1. (010)-oriented monoclinic MgSn5Te6 surface in C2/m, #12, 6.6 Å thick layer: PET-OMAD-S (machine-learned potential) surface energy 0.50 J/m2
2. hexagonal CaAs in P-62m, #189: PBEsol energy of formation -1.09 eV/atom
3. orthorhombic ordered Ga0.25Al0.75P in Pmm2, #25, neutral Ga monovacancy (VGa), -0.75% biaxial strain in the (100) plane (cubic {110}), 32-atom supercell: PBEsol+D3(BJ) (remark: doubtful: the moment doesn't fit the electron count, so bands are partly filled on this k-mesh) calculated widest gap near the Fermi level 1.039 eV, calculated gap between filled and empty levels 0.000 eV
4. SrYAuSe3 in P21/m, (010) surface, 10.2 Å film: LDA (remark: doubtful: it includes the strain energy of another functional's geometry) surface energy 0.81 J/m2
5. (010)-oriented orthorhombic Ti4Fe2As3 surface in Amm2, #38, 11.1 Å thick layer: r2SCAN (remark: doubtful) work function 3.83 eV
6. (100)-oriented orthorhombic CsPb2Cl5 surface in Immm, #71, 6.5 Å thick layer: PBEsol ionization energy 6.01 eV
7. hexagonal Ti5Sn3 in P63/mcm, #193, Mn-on-Ti substitution (MnTi) (15-fold site), substituted fraction x = 1/20: PBEsol lattice constant a 7.980 Å, lattice constant c 5.376 Å, mean distance from the doped site to its 15 nearest neighbours 3.171 Å, change in volume per atom -0.316 %
8. rhombohedral Fe4CoGa2 in R-3m, #166: PBEsol lowest optical phonon at the zone centre (negative if imaginary) 144.6 cm⁻¹
9. tetragonal Ru6Pt4CuNiAl4 in I4/mmm, #139: r2SCAN energy of formation -0.21 eV/atom
10. (100)-oriented monoclinic PtPd5 surface in C2/m, #12, 6.7 Å thick layer: r2SCAN+SOC calculated band gap 0.00 eV
11. Ba2TiSe4 in I4/mmm, (100) surface, 7.4 Å film: optB88-vdW (remark: doubtful: the cell's symmetry or starting geometry may have kept it from a lower structure) ionization energy 4.36 eV
12. Pt3S2TeSe3, sheet: r2SCAN mean distance to the nearest neighbour 2.458 Å, height between the outermost atoms 3.078 Å, lattice constant a 3.684 Å, lattice constant b 19.12 Å, mean distance from Se to its 3 nearest neighbours 2.521 Å, mean distance from Te to its 3 nearest neighbours 2.643 Å